When Ti5CN4 (10-110) (space group R-3m, rhombohedral) is calculated with the study of adsorption in HSE06+D4 (starting from r²SCAN's structures), the adsorption energy ΔE_Cl calculated with HSE06+D4 is -1.77 eV.
We ran the study of adsorption in HSE06+D4 (starting from r²SCAN's structures) on Al3Y2Si (111) (space group Pmm2, orthorhombic) and found that its adsorption energy ΔE_Cl calculated with HSE06+D4 is -2.23 eV.